According to DFT-LDA, LaHfN2 (space group R-3m) has an electronic DOS in a window of about ±0.2 eV centered on the Fermi energy of 0.262 states/eV per atom and an average band velocity magnitude at E_F of 7.238 10⁵ m/s.
According to DFT (PBEsol), YScAu₄ (space group C2/m, #12) has an electronic DOS in a window of about ±0.2 eV centered on the Fermi energy of 0.360 states/eV per atom, a G_VRH of 49.55 GPa, a Hill-averaged Young's modulus of 131.4 GPa, a Poisson's ratio (Voigt–Reuss–Hill average) of 0.325, a polycrystalline longitudinal elastic wave velocity v_l of 3.780 km/s and a transverse wave speed c_T in a polycrystalline solid of 1.923 km/s.
According to r2SCAN meta-GGA, Fe₂Co (space group Cmmm, #65) has an electronic DOS in a window of about ±0.2 eV centered on the Fermi energy of 0.343 states/eV per atom, a spin polarization ratio near the Fermi energy of -23.65 % and a highest spin magnetic moment among all atomic sites of 2.949 μ_B.
According to optB86b-vdW, LiBa₂NTe (space group P4/mmm, #123) has an electronic DOS in a window of about ±0.2 eV centered on the Fermi energy of 0.219 states/eV per atom.
At the LAK level, Mo₆GaSb (space group Pm3̄, #200) shows an electronic DOS in a window of about ±0.2 eV centered on the Fermi energy of 0.517 states/eV per atom.
At the HSE06 hybrid DFT level, Ta₂TiVSi₄ (space group Pmm2, #25) shows an electronic DOS in a window of about ±0.2 eV centered on the Fermi energy of 0.298 states/eV per atom.
At the DFT (PBEsol) level, RhPdAs (space group F4̄3m, #216) shows an electronic DOS in a window of about ±0.2 eV centered on the Fermi energy of 0.606 states/eV per atom, an average band velocity magnitude at E_F of 4.164 10⁵ m/s, a G_VRH of 26.15 GPa, a Hill-averaged Young's modulus of 74.96 GPa, a single-crystal elastic constant C11 of 199.6 GPa and a single-crystal elastic constant C12 of 182.3 GPa.
At the HSE06 hybrid DFT level, YTi₂Rh₃ (space group P4/mmm, #123) (in the YHf₂Rh₃ lattice) (remark: doubtful) shows an electronic DOS in a window of about ±0.2 eV centered on the Fermi energy of 0.328 states/eV per atom.
At the DFT-LDA level, ScB₃As₄ (space group P4̄m2, #115) shows an electronic DOS in a window of about ±0.2 eV centered on the Fermi energy of 0.482 states/eV per atom.
According to DFT-LDA, MgPtSi (space group F4̄3m, #216) has an electronic DOS in a window of about ±0.2 eV centered on the Fermi energy of 0.431 states/eV per atom, an average band velocity magnitude at E_F of 9.048 10⁵ m/s, a G_VRH of 30.92 GPa, a Hill-averaged Young's modulus of 85.67 GPa, a single-crystal elastic constant C11 of 170.6 GPa and a single-crystal elastic constant C12 of 101.8 GPa.
According to r2SCAN+rVV10, NbNi₂ (space group Immm, #71) ((001) plane strained biaxially by +1.2%) has an electronic DOS in a window of about ±0.2 eV centered on the Fermi energy of 0.687 states/eV per atom, an average band velocity magnitude at E_F of 3.850 10⁵ m/s, a total energy per atom referenced to zero strain of 3.973 meV/atom and an average of the two in-plane principal stresses (tension taken as positive) of 4.194 GPa.
At the r2SCAN meta-GGA level, MgPtNiZn (space group I-4m2) shows an electronic DOS in a window of about ±0.2 eV centered on the Fermi energy of 0.281 states/eV per atom, an average band velocity magnitude at E_F of 8.416 10⁵ m/s, a ħω_p (directional average) of 6.448 eV, a free-carrier plasma energy in the ab plane of 5.631 eV, an unscreened plasma frequency along c of 7.829 eV and a direction-averaged ρλ of 10.82 10⁻¹⁶ Ω m².
At the r2SCAN+SOC level, SrLaAg₂As₂ (space group P3̄m1, #164) (in the SrLaAg₂Sb₂ lattice) shows an electronic DOS in a window of about ±0.2 eV centered on the Fermi energy of 0.431 states/eV per atom.
According to r2SCAN meta-GGA, AlB2-type BaGa₂ has an electronic DOS in a window of about ±0.2 eV centered on the Fermi energy of 0.555 states/eV per atom, an average band velocity magnitude at E_F of 3.455 10⁵ m/s, a ħω_p (directional average) of 2.919 eV, a free-carrier plasma energy in the ab plane of 3.371 eV, an unscreened plasma frequency along c of 1.684 eV and a direction-averaged ρλ of 26.30 10⁻¹⁶ Ω m².
At the WC level, TaVMo₂ (space group C2/m, #12) shows an electronic DOS in a window of about ±0.2 eV centered on the Fermi energy of 0.835 states/eV per atom and an average band velocity magnitude at E_F of 5.326 10⁵ m/s.
According to DFT-LDA, GeSi₆C (space group R3m, #160) (uniaxial [11̄00] strain of +0.8%) has an electronic DOS in a window of about ±0.2 eV centered on the Fermi energy of 0.038 states/eV per atom, a total energy per atom referenced to zero strain of 0.571 meV/atom and a stress along the uniaxial loading direction (positive for tension) of 1.307 GPa.